Computed values

Crystal; Space group; System; Theory; Remark; Result
amorphous In-Ga oxide (In:Ga = 1:1); -; "O atom (bonded to 3 In and 1 Ga; 3.33 Å from the defect) at an O vacancy with one H 3.2 Å away (charge -1; as H on metal; the missing O was bonded to 3 In and 1 Ga; the metals nearest to the vacant site are Ga at 1.7 Å, In at 1.8 Å, In at 2.5 Å, Ga at 3.6 Å and Ga at 3.7 Å)"; HSE06 on r2SCAN geometries; "such values missed their lab check; a learned potential made the glass; metals trap two of the electrons, and in HSE06 such forms are almost never as stable as charge +1"; electric quadrupole coupling constant C_Q of the O-17 nucleus -1.42 MHz
orthorhombic TiSi2 (titanium disilicide); Cmcm; substitutional K impurity at the Si site (K_Si), the lowest of the inequivalent sites; optB86b-vdW on r2SCAN geometries; not checked against measurements; solution energy of K relative to bulk K and bulk Si 5.06 eV
reaction NiCp(NO)* → Ni(NO)* + (Cp)* on Ni/Si-terminated NiSi(010) (axes b < a < c); -; -; harmonic transition-state theory on r2SCAN+rVV10//rev-vdW-DF2; "the same calculation in rev-vdW-DF2 missed its lab check on barriers; no saddle, and the path may rise further"; "log10 of the forward rate constant in s⁻¹ at 200 °C 3.1; log10 of the forward rate constant in s⁻¹ at 300 °C 4.9; log10 of the forward rate constant in s⁻¹ at 400 °C 6.1; log10 of the site-normalized backward rate constant in s⁻¹ at unit coverages, 300 °C 0.4; log10 γ at 300 °C, γ = reaction probability per gas-surface collision 0.0"
atomic I surface species on the Al-terminated (10-11) face of Ni2Al3; -; -; optB88-vdW//rev-vdW-DF2; the same calculation in rev-vdW-DF2 missed its lab check; "energy of adsorption (negative = exothermic) -3.36 eV; E_f (vs. HI(g), H2(g)) -2.29 eV"
Al- and Mo-codoped o-Hf0.5Zr0.5O2 (Pca2₁), Al at 12.5% and Mo at 6.25% of the cation sublattice; -; stress-free, one quasi-random Hf13Zr13Al4Mo2O64 cell, single domain, axis 1 the long one and 3 along the polarization as counted from fluorite; LDA; not checked against measurements; effective piezoelectric coefficient d33,f of a clamped film along c -8.19 pm/V
reaction H2O2* + Cl* → OOH* + HCl* on the Co(0001) surface; -; -; RPBE//rev-vdW-DF2; "only an estimate, as no saddle converged; a reactant or product has no intact minimum"; reaction barrier referenced to the separately adsorbed reactants 1.50 eV
vacuum-separated ZrO2 (110) slab containing 8 cation planes and constructed from the cubic structure (space group Fm-3m); -; with 3 H2O taken up on each face per 36 Å² cell; LDA on r2SCAN+rVV10 geometries; "not checked against measurements; the film left that phase as it relaxed, and what it became depends on the search"; "surface excess energy per unit area relative to the parent crystal and gaseous H2O at 0 K, averaged over both sides -0.811 J m-2; E − E_ref (ref.: bulk monoclinic P21/c with isolated H2O at 0 K) -136.1 meV per cation"
the reaction SiH3CH3* → SiH2CH3* + H* on Si-terminated CoSi2(111) precovered with 16.1 Si per nm²; -; 1.12 nm² cell; rev-vdW-DF2; not checked against measurements; energy change of the surface reaction, each species adsorbed on its own -0.92 eV